Simulation summary

PBEsol+DMFT predicts that MnP (manganese phosphide) (Cmcm) has a largest screened d-shell local moment in the paramagnetic phase of 0.490 μ_B, a highest instantaneous on-site magnetic moment of the d electrons of 1.948 μ_B and a m*/m_band of 1.590. PBEsol+DMFT gives RhMo (Cmmm) a largest screened d-shell local moment in the paramagnetic phase of 0.102 μ_B, a highest instantaneous on-site magnetic moment of the d electrons of 1.782 μ_B and a m*/m_band of 1.147. PBEsol+DMFT gives MoWTaP3 (Cm) a largest screened d-shell local moment in the paramagnetic phase of 0.088 μ_B, a highest instantaneous on-site magnetic moment of the d electrons of 1.731 μ_B and a m*/m_band of 1.043. PBEsol+DMFT predicts that Sn3NbS7Se (P3m1) has a largest screened d-shell local moment in the paramagnetic phase of 0.285 μ_B, a highest instantaneous on-site magnetic moment of the d electrons of 1.696 μ_B and a m*/m_band of 1.209. PBEsol+DMFT gives Pt4Co (I4/m) a largest screened d-shell local moment in the paramagnetic phase of 1.651 μ_B, a highest instantaneous on-site magnetic moment of the d electrons of 1.923 μ_B and a m*/m_band of 2.797. PBEsol+DMFT gives AuTiZr (Imma) (same cell size and shape as ZrTiIr) a largest screened d-shell local moment in the paramagnetic phase of 0.239 μ_B, a highest instantaneous on-site magnetic moment of the d electrons of 1.657 μ_B and a m*/m_band of 1.117. PBEsol+DMFT predicts that AlFeCr2 (Pmmm) ((001) in-plane biaxial strain of +2.4%, no out-of-plane cell relaxation) has a largest screened d-shell local moment in the paramagnetic phase of 0.736 μ_B, a highest instantaneous on-site magnetic moment of the d electrons of 2.149 μ_B and a m*/m_band of 1.784. PBEsol+DMFT predicts that MnPb2TeO6 (Fm-3m) (same cell size and shape as Ba2MnTeO6) has a largest screened d-shell local moment in the paramagnetic phase of 4.805 μ_B and a highest instantaneous on-site magnetic moment of the d electrons of 4.825 μ_B. PBEsol+DMFT gives CrAuS2 (R-3m) ((10-10) in-plane biaxial strain of +2%, no out-of-plane cell relaxation) a largest screened d-shell local moment in the paramagnetic phase of 3.154 μ_B and a highest instantaneous on-site magnetic moment of the d electrons of 3.357 μ_B. PBEsol+DMFT predicts that InNb3 (P63/mmc) has a largest screened d-shell local moment in the paramagnetic phase of 0.180 μ_B, a highest instantaneous on-site magnetic moment of the d electrons of 1.744 μ_B and a m*/m_band of 1.142. PBEsol+DMFT predicts that FeRhCoSi (F-43m) (+1% uniaxial strain along [001]) has a largest screened d-shell local moment in the paramagnetic phase of 2.685 μ_B and a highest instantaneous on-site magnetic moment of the d electrons of 2.850 μ_B. PBEsol+DMFT gives Co2Ni2Ga3Hg (Fmmm) a largest screened d-shell local moment in the paramagnetic phase of 0.422 μ_B, a highest instantaneous on-site magnetic moment of the d electrons of 1.429 μ_B and a m*/m_band of 1.661. PBEsol+DMFT predicts that CaNiSiGe2 (I4mm) (on the lattice of CaPtSiGe2) has a largest screened d-shell local moment in the paramagnetic phase of 0.033 μ_B, a highest instantaneous on-site magnetic moment of the d electrons of 0.978 μ_B and a m*/m_band of 1.077. PBEsol+DMFT gives MnSrGe (P4/nmm) (-2% uniaxial deformation along [001]) a largest screened d-shell local moment in the paramagnetic phase of 2.589 μ_B and a highest instantaneous on-site magnetic moment of the d electrons of 3.015 μ_B. PBEsol+DMFT predicts that Ru6TiW (P-6m2) has a largest screened d-shell local moment in the paramagnetic phase of 0.136 μ_B, a highest instantaneous on-site magnetic moment of the d electrons of 1.570 μ_B and a m*/m_band of 1.172. PBEsol+DMFT gives VGe (P213) (same cell size and shape as RuGe) a largest screened d-shell local moment in the paramagnetic phase of 0.240 μ_B, a highest instantaneous on-site magnetic moment of the d electrons of 1.916 μ_B and a m*/m_band of 1.304. PBEsol+DMFT gives Nb2HfO4 (I41/amd) (same cell size and shape as HfV2O4) a largest screened d-shell local moment in the paramagnetic phase of 0.122 μ_B, a highest instantaneous on-site magnetic moment of the d electrons of 1.555 μ_B and a m*/m_band of 1.161. PBEsol+DMFT gives PdCs2H6 (Fm-3m) a largest screened d-shell local moment in the paramagnetic phase of 0.000 μ_B and a highest instantaneous on-site magnetic moment of the d electrons of 0.833 μ_B. PBEsol+DMFT gives Hf6NiGa2 (P-62m) a largest screened d-shell local moment in the paramagnetic phase of 0.023 μ_B, a highest instantaneous on-site magnetic moment of the d electrons of 1.067 μ_B and a m*/m_band of 1.013. PBEsol+DMFT gives Al2CuRh (P4/mmm) a largest screened d-shell local moment in the paramagnetic phase of 0.049 μ_B, a highest instantaneous on-site magnetic moment of the d electrons of 1.099 μ_B and a m*/m_band of 1.043. PBEsol+DMFT gives TiZnCu2S4 (I-42m) a largest screened d-shell local moment in the paramagnetic phase of 0.000 μ_B and a highest instantaneous on-site magnetic moment of the d electrons of 1.471 μ_B. PBEsol+DMFT gives In3Ir2TiZr2 (Amm2) a largest screened d-shell local moment in the paramagnetic phase of 0.070 μ_B, a highest instantaneous on-site magnetic moment of the d electrons of 1.575 μ_B and a m*/m_band of 1.037. PBEsol+DMFT gives IrTiSi2 (Pmc21) a largest screened d-shell local moment in the paramagnetic phase of 0.199 μ_B, a highest instantaneous on-site magnetic moment of the d electrons of 1.641 μ_B and a m*/m_band of 1.140. PBEsol+DMFT gives ScTiZn (P4/nmm) a largest screened d-shell local moment in the paramagnetic phase of 0.123 μ_B, a highest instantaneous on-site magnetic moment of the d electrons of 1.697 μ_B and a m*/m_band of 1.062. PBEsol+DMFT gives Al3NiPtRh (P3m1) ((0001) biaxial strain, ε = -3%) a largest screened d-shell local moment in the paramagnetic phase of 0.089 μ_B, a highest instantaneous on-site magnetic moment of the d electrons of 1.082 μ_B and a m*/m_band of 1.134. PBEsol+DMFT predicts that NbP2 (C2/m) has a largest screened d-shell local moment in the paramagnetic phase of 0.000 μ_B, a highest instantaneous on-site magnetic moment of the d electrons of 1.696 μ_B and a m*/m_band of 1.045. PBEsol+DMFT predicts that RuNbTa2 (Fm-3m) has a largest screened d-shell local moment in the paramagnetic phase of 0.110 μ_B, a highest instantaneous on-site magnetic moment of the d electrons of 1.708 μ_B and a m*/m_band of 1.087. PBEsol+DMFT gives CoB (Pnma) a largest screened d-shell local moment in the paramagnetic phase of 0.080 μ_B, a highest instantaneous on-site magnetic moment of the d electrons of 1.404 μ_B and a m*/m_band of 1.286. PBEsol+DMFT gives Ni8PdCo3 (C2/m) a largest screened d-shell local moment in the paramagnetic phase of 1.406 μ_B, a highest instantaneous on-site magnetic moment of the d electrons of 1.804 μ_B and a m*/m_band of 2.862. PBEsol+DMFT gives γ-MoC (P-6m2) (+3% biaxial strain in the (10-10) plane, other dimensions held) a largest screened d-shell local moment in the paramagnetic phase of 0.059 μ_B, a highest instantaneous on-site magnetic moment of the d electrons of 1.715 μ_B and a m*/m_band of 1.068. PBEsol+DMFT predicts that AgRh2Ca2 (Immm) has a largest screened d-shell local moment in the paramagnetic phase of 0.166 μ_B, a highest instantaneous on-site magnetic moment of the d electrons of 1.072 μ_B and a m*/m_band of 1.266. PBEsol+DMFT predicts that Co3RhPd (Cmmm) has a largest screened d-shell local moment in the paramagnetic phase of 1.078 μ_B, a highest instantaneous on-site magnetic moment of the d electrons of 1.727 μ_B and a m*/m_band of 2.626.